Calculated properties

Task: estimate the r²SCAN-D4/SMD//B3LYP-D4 result for H3O⁺-mediated Si–C bond hydrolysis in Si(OH)2F–CH3 (low-k SiCOH cluster model) in aqueous solution (3 additional explicit H₂O, etchant at 1 mol L⁻¹, associative reaction path) (remark: this method missed its lab check; the change with temperature is unreliable; probably too high, as the hydronium must stay beside the bond).
Answer: log10 of the Eyring rate constant per bond (s⁻¹) at 80 °C and 1 M etchant -14.8 and log10 of the Eyring rate constant per bond (s⁻¹) at 160 °C and 1 M etchant -11.6